When NaFeBr₄ (P4/mmm, #123) is calculated with DFT (r2SCAN), the volume per atom is 35 Å³/atom.
We ran DFT-LDA on NbTe₄ (P4/mcc, #124) and found that its lowest optical phonon frequency at Γ (imaginary shown as negative) is 71.43 cm^-1.
We ran DFT (r2SCAN) on Hf3Ge2 (P4/mbm) (+3.6% uniaxial strain along [110]) and found that its density of states within about 0.2 eV of the Fermi energy is 0.608 states/eV per atom, its energy relative to the unstrained structure is 14.25 meV/atom and its uniaxial stress (tension positive) is 6.483 GPa.
We ran DFT (PBE) on TiCoSi (P6̄2m, #189) ((112̄0) in-plane biaxial strain of -3.6%, no out-of-plane cell relaxation) and found that its density of states within about 0.2 eV of the Fermi energy is 0.764 states/eV per atom and its ⟨σ∥⟩ (tension positive) is -18.84 GPa.
We ran DFT (r2SCAN) on ordered Cd₀.₇₅Hg₀.₂₅S₀.₂₅Te₀.₇₅ (Imm2, #44) (remark: doubtful: it includes the strain energy of another functional's geometry) and found that its ΔE vs. R3m order is 0.098 meV/atom.
We ran DFT-LDA on K6SbBi (P-6m2) (remark: doubtful: it includes the strain energy of another functional's geometry) and found that its formation energy from the elements is -0.5 eV atom⁻¹.
We ran DFT (PBEsol) on MnSbO3 (R3m) (-3% biaxial strain in the (0001) plane) and found that its largest atomic spin magnetic moment is 3.620 Bohr magnetons and its ⟨σ∥⟩ (tension positive) is -8.152 GPa.
When Y₃Al₂BN₆ (P3m1, #156) is calculated with DFT (PBE), the volume per atom is 14 Å³/atom.
We ran PET-MAD-S 1.6 (machine-learned potential) on CaCdBiF (P4/nmm) and found that its lowest optical phonon frequency at Γ (imaginary shown as negative) is 55.34 cm^-1.
When ordered Mg₀.₂₅Cd₀.₂₅Zn₀.₅O (Pm, #6) is calculated with DFT (PBE), the average Zn-site bond length (3 nearest neighbors) is 1.997 angstrom.
We ran EAM (force field) on Zr3Ta2 (P3m1) (remark: doubtful: it relaxed to a cell whose proportions differ from the given one's by over 8%) and found that its bulk modulus is 108 GPa.
We ran r2SCAN+rVV10 on Pt₃Ni₄Ge₃Si (P3m1, #156) (+1.6% (0001) biaxial strain) and found that its density of states within about 0.4 eV of the Fermi energy is 0.424 states/eV per atom.